compound & space group & case & functional & result \\
\hline
CsUO2(SeO3)Cl & P21/c & (001) facet, terminated by O over Cs & r2SCAN meta-GGA & surface relaxation Δz of the outer O atoms (relative to the slab center, outward positive) 0.01 Å \\
CaPtP & Pmc21 & (010) facet, terminated by P over Ca & r2SCAN meta-GGA & work function 4.08 eV \\
ordered Sr0.75Ca0.25O & Cmmm & vanadium atom occupying a Ca lattice site, in the growth that favours it most & r²SCAN with HSE06 band edges & formation energy E_f of the defect with charge +3 for a Fermi level at the top of the valence band -5.98 eV; formation energy E_f of the defect with charge +2 for a Fermi level at the top of the valence band -4.19 eV; formation energy E_f of the defect with charge +1 for a Fermi level at the top of the valence band -1.68 eV; formation energy E_f of the defect with charge 0 for a Fermi level at the top of the valence band 1.31 eV \\
V0.75Lu0.25B2 & P6/mmm & random solid solution & r2SCAN meta-GGA & mean first-shell distance R for V–B pairs 2.36 Å; mean first-shell distance R for Lu–B pairs 2.42 Å \\
Ce3AlTiS7 & P63 & (10-10) facet, terminated by S over S and Ce, from the bulk band edges & r2SCAN meta-GGA & electron affinity (EA) 4.09 eV \\
KCuS & Pnma & Mn atom occupying a Cu lattice site (Mn(Cu)), in the growth that favours it most & r²SCAN+rVV10 with HSE06 band edges & formation energy E_f of the defect with charge 0 for a Fermi level at the top of the valence band 1.86 eV \\
scheelite-type LuVO4 & - & Lu on the vanadium site (Lu(V)) & r²SCAN with HSE06 band edges & photoluminescence linewidth at 300 K for recombination of a conduction-band electron with the defect in charge state -1 0.61 eV \\
B2CS & I-42d & (110) facet, terminated by B over CS, from the bulk band edges & r2SCAN meta-GGA & E_vac − E_VBM 5.33 eV \\